Within the study of adsorption in HSE06+D4 (starting from r²SCAN's structures), tetragonal K2CaSnO4 (100) [#82] is found to have an energy change on hydrogen adsorption using the HSE06 hybrid functional with Grimme's D4 dispersion of 0.00 eV.
Within HSE06, orthorhombic Bi2SeS2 [#62] is found to have a calculated minimum direct band gap of 1.39 eV and a calculated fundamental gap including spin–orbit effects of 0.94 eV.